First-principles data

We ran rVV10 on C3H5NTe2 (#2) (under 2 GPa pressure) and found that its average volume per atom is 13.2 Å3/atom.
When CdNiCe (#189) is calculated with MACE-MPA-0 (machine-learned potential), the average volume per atom is 21.0 Å3/atom.
When CsSn2Br5 (I4/mcm) (-1.5% uniaxial strain along [110]) is calculated with CHGNet 0.3.0 (machine-learned potential), the E_strained − E_unstrained is 0.224 meV per atom and the uniaxial normal stress (compression negative) is -0.109 GPa.
We ran LAK on GaCu3 (#225) and found that its average volume per atom is 12.8 Å3/atom.
We ran PBEsol+SOC on IrCo2 (Fd-3m) and found that its mean density of states in a window of roughly ±0.2 eV centred on EF is 1.499 states/eV per atom, its largest local spin magnetic moment μ_spin is 1.767 μB and its highest atom-resolved orbital moment mL in absolute value is 0.084 μB.
We ran MACE-MPA-0 (machine-learned potential) on Al2PtEu (#166) and found that its lowest Γ-point phonon frequency excluding acoustic modes (imaginary reported as negative) is 52.92 cm⁻¹.
We ran r2SCAN meta-GGA on Sn2Si5C4Ge3 (#160) (under 1 GPa pressure) and found that its average volume per atom is 16.5 Å3/atom.
We ran DFT (PBEsol) on TiVPt14 (Imm2) and found that its theoretical bandgap is 0.00 eV.
In experiments on unstrained NbC0.5 (alloy, orthorhombic), the band gap is 0 eV (a metal, no gap). When beta-Nb2C (P-31m) (+3.38% shear strain between [11-20] and [1-100]) is calculated with HSE06 hybrid DFT, the theoretical bandgap is 0.00 eV.
When Cs2SnF2Br2Cl2 (Fmmm) is calculated with r2SCAN meta-GGA, the average volume per atom is 31.2 Å3/atom.
When Pd2CuGa (P4/mmm) (+0.8% biaxial strain in the (001) plane) is calculated with HISS, the theoretical bandgap is 0.00 eV.
When Cr2Ti3 (#166) is calculated with SOGGA11, the average volume per atom is 15.5 Å3/atom.